BaSrAl4 intermetallic (No. 216), K on the Sr site (KSr), substitution level 1/4; WC (remark: doubtful: it includes the strain energy of another functional's geometry); ΔE_sub 1.24 eV